PBEsol predicts that the (101) surface of Ba4AgIn (space group P4/mmm) (15.9 Å film) has a γ_surf of 0.52 J m-2. PBEsol gives KNaMnH6 (space group F-43m) a magnetic moment of 0.33 μB/atom. HSE06 gives V4AuAlC2 (space group P-6m2) a N(E) within ~0.4 eV of EF of 0.405 states/eV per atom. r²SCAN gives orthorhombic Au8 Hf2 Zn1(001) surface (space group Immm) (6.3 Å thick) a γ_surf of 1.37 J m-2. r²SCAN predicts that rhombohedral In2 P2 Sr1(11-20) surface (space group R-3m) (4.1 Å thick) has a mean nearest-neighbor separation of 2.595 Å, a film thickness measured between the outermost atomic centers of 2.043 Å and a shortest interatomic distance of 2.497 Å. r²SCAN predicts that monoclinic P1 Sb2 Y3 (space group C2/m) has an a of 7.346 Å, a unit-cell parameter b of 4.244 Å, a lattice parameter c of 10.54 Å, a theoretical density of 5.468 g cm⁻³, a mean nearest-neighbor separation of 2.984 Å and an average distance between Sb and its 6 nearest neighbours of 3.075 Å. r²SCAN gives orthorhombic Br7 Na2 Te1 Tl6 (space group Imm2) (close dopant pair) (remark: doubtful) a pair association energy (negative favors association) of -0.657 eV. optPBE-vdW gives the (10-11) surface of Rh2Co3 (space group R-3m) (11.2 Å film) a work function of 4.83 eV. r²SCAN gives rhombohedral Al2 Co1 Ni2(10-11) surface (space group R-3m) (9.1 Å thick) a work function of 4.32 eV. LDA predicts that hexagonal S1 Sc1 (space group P63/mmc) has a N(E) within ~0.2 eV of EF of 0.608 states/eV per atom and an average band velocity magnitude at EF of 3.926 10⁵ m/s. r2SCAN+rVV10 predicts that a Sn-on-Al substitution (Sn_{Al}) (site 3 of 4) in monoclinic Al7 Rh2 Ru5 (space group P2/m) (1 in every 14 substituted) has a substitutional energy of 1.25 eV. PBEsol gives monoclinic C2 Hf8 N3(100) surface (space group C2/m) (10.5 Å thick) a computed band gap of 0.00 eV.